{"formula": "Ba4Li3AgP4", "sg": "Imm2", "xc": "AM05", "remark": "doubtful: it includes the strain energy of another functional's geometry", "energy of mixing ΔE_mix (reference states: BaAgP and BaLiP, both in space group P63/mmc) [meV/atom]": -0.178}